Computed values

formula	case	method	remark	result
aniline adsorbed on Pt(111), with a quarter layer of O in fcc hollows (2×2)	coverage 0.94 per nm², intact	rev-vdW-DF2	not checked against measurements; a bond of the surface opens	adsorption energy, negative when adsorption is favourable -1.69 eV
ClF3 adsorbed on bare InP(110)	coverage 0.68 per nm², intact	HSE06-D3//r2SCAN+rVV10	the same calculation in r2SCAN+rVV10 missed its lab check; at best metastable, as a reacted form is lower in r2SCAN+rVV10	adsorption energy, negative when adsorption is favourable -0.91 eV
SiH2I2 adsorbed on the Si-terminated (111) face of CoSi2 after preadsorption of 6.3 CH2CHCH2 species per nm²	slab cell with a surface area of 1.12 nm²	r2SCAN+rVV10//rev-vdW-DF2	the same calculation in rev-vdW-DF2 missed its lab check on clean surfaces; the surface itself rearranges; the search may have missed a lower arrangement of the layer	surface binding energy of the adsorbate, Eb (negative if bound) -0.49 eV; change in E_ads with respect to the pristine surface (positive = less strongly bound) 0.04 eV
acetic acid adsorbed on α-cristobalite SiO2(101) with 4.9 Cl per nm²	coverage 0.61 per nm², intact	rev-vdW-DF2//r2SCAN+rVV10	not checked against measurements	adsorption energy, negative when adsorption is favourable -0.35 eV
MeOH adsorbed on a free monolayer of MoSe2	not dissociated, surface concentration 0.66E14 cm-2	RPBE-D3//r2SCAN+rVV10	not checked against measurements	adsorption energy, negative when adsorption is favourable -0.23 eV
one more CO adsorbate on an Ir(211) slab preloaded with 9.1 CO per nm²	slab cell with a surface area of 1.09 nm²	optB88-vdW//rev-vdW-DF2	the same calculation in rev-vdW-DF2 missed its lab check on clean surfaces	surface binding energy of the adsorbate, Eb (negative if bound) -1.59 eV; change in E_ads with respect to the pristine surface (positive = less strongly bound) 0.80 eV
N2H4 on the bare GaN(10-10) surface	not dissociated, surface concentration 1.01E14 cm-2	rev-vdW-DF2//r2SCAN+rVV10	not checked against measurements	adsorption energy, negative when adsorption is favourable -1.98 eV
atomic Cl coadsorbed with a pre-existing Ni adlayer (15.6 atoms nm⁻²) on Si-terminated NiSi2(111)	slab cell with a surface area of 1.15 nm²	r2SCAN+rVV10//rev-vdW-DF2	the same calculation in rev-vdW-DF2 missed its lab check on clean surfaces	surface binding energy of the adsorbate, Eb (negative if bound) -3.31 eV; change in E_ads with respect to the pristine surface (positive = less strongly bound) 0.36 eV
Rh(acac)(CO)2 adsorbed on Rh(211) precovered with 7.9 NH per nm²	1.78 nm² cell, acac: acetylacetonate	r2SCAN+rVV10//rev-vdW-DF2	the same calculation in rev-vdW-DF2 missed its lab check on clean surfaces; the slab's lower magnetic state isn't used	surface binding energy of the adsorbate, Eb (negative if bound) -2.25 eV
CH3 on the Al/Ir-terminated (110) surface of IrAl at an initial CH2CHCH2 coverage of 2.9 nm⁻²	slab cell with a surface area of 1.02 nm²	RPBE//rev-vdW-DF2	the same calculation in rev-vdW-DF2 missed its lab check on clean surfaces	surface binding energy of the adsorbate, Eb (negative if bound) -1.49 eV; change in E_ads with respect to the pristine surface (positive = less strongly bound) 0.08 eV
acetylacetone (enol) adsorbed on β-Si3N4(0001) with 6.0 Si-H and 6.0 NH per nm²	not dissociated, surface concentration 0.67E14 cm-2	r2SCAN+rVV10	not checked against measurements	adsorption energy, negative when adsorption is favourable -0.57 eV
Cl2 on the hydroxylated (111) surface of cubic bixbyite In2O3, 3.4 bridging OH nm⁻²	not dissociated, surface concentration 0.56E14 cm-2	RPBE-D3//r2SCAN+rVV10	not checked against measurements; partly dissociated, with a bond stretched by over 18%; a bond of the surface opens	adsorption energy, negative when adsorption is favourable -0.63 eV